surface-hydroxylated m-HfO₂(1̄11) (2.3 OH_t and 2.3 OH_br per nm²), F atom (bonded to Si, and to Hf of the surface) of intact adsorbed SiF2, 0.76 nm⁻² coverage; r²SCAN ΔSCF on r²SCAN+rVV10 geometries (remark: not checked against measurements); EB(F 1s) − EB(F 1s, F bonded to Si in SiF₂ gas): -1.93 eV; initial-state term of ΔEB(F 1s) relative to F attached to Si in SiF₂ gas: -0.16 eV; final-state relaxation contribution to the F 1s chemical shift from fluorine bonded to silicon in the free SiF₂ molecule: -1.77 eV
β-Si₃N₄(0001) (6.0 NH₂/nm², 6.0 NH/nm²), F atom (bonded to Ta; accepting an H bond from N; one of 5 alike) of intact adsorbed TaF5, 0.67 nm⁻² coverage; PBEsol ΔSCF on r²SCAN+rVV10 geometries (remark: not checked against measurements); ΔBE F 1s vs. gaseous TaF₅ reference averaged over 5 F atoms bonded to Ta: -3.49 eV
clean α-Al₂O₃(0001) surface, F atom (bonded to Ti, and to Al of the surface; one of 3 alike) of intact adsorbed TiF4, 0.73 nm⁻² coverage; HSE06 ΔSCF on r²SCAN+rVV10 geometries (remark: not checked against measurements; partly dissociated, with a bond stretched by over 18%); EB(F 1s) − EB(F 1s, F bonded to Ti in TiF₄ gas): -1.69 eV